DFT results

Q: What does HSE06 give for Sn on Ga's site with added F near the interface of amorphous HfO2 on amorphous InGaZnO4 (1.1 Å into the amorphous InGaZnO4 from interface 1) (remark: one site in one model; the glass itself may hold the carrier; the passivant doesn't stay bonded at the defect; includes a wider rearrangement of the stack; involves a charge at which the stack's own anions bond to each other; this method missed its lab check)?
A: The +2/0 CTL referenced to the VBM of amorphous InGaZnO₄ is 1.65 eV.

Task: estimate the HSE06 result for oxygen-vacancy–nitrogen complex near the interface of an amorphous Al₂O₃ film on amorphous InGaZnO₄ (depth in a-Al₂O₃ = 2.0 Å, relative to interface 2) (remark: one site in one model; this method missed its lab check).
Answer: +1/0 CTL referenced to the VBM of amorphous InGaZnO₄ 1.95 eV

Q: What does HISS give for N on O's site with added F near the interface of amorphous SiO2 on amorphous InGaZnO4 (model 2) (3.5 Å into the amorphous InGaZnO4 from interface 1) (remark: one site in one model; the glass itself may hold the carrier; includes a wider rearrangement of the stack; an unsure charge correction; its depth differs with its charge; the same calculation in HSE06 missed its lab check)?
A: The +4/-2 CTL referenced to the VBM of amorphous InGaZnO₄ is 2.80 eV.